{"compound": "hexagonal La2O3", "space_group": "P-3m1", "system": "N on O's site next to Si on La's site, charge +3, spin 1/2, on the O site with 4 La at a mean 2.39 Å, about C1 symmetry, nucleus: La with 6 O at 2.30 to 2.71 Å and 1 N at 2.71 Å, 2.71 Å from the atom with the most spin", "method": "HSE06", "remark": "the isotropic part lacks core polarization", "smallest-magnitude principal value of the HFC tensor A(¹³⁹La) [MHz]": -3.82, "middle eigenvalue of the ¹³⁹La hyperfine interaction tensor (ordered by absolute value) [MHz]": -11.2, "largest-magnitude principal value of the ¹³⁹La hyperfine tensor [MHz]": -13.2}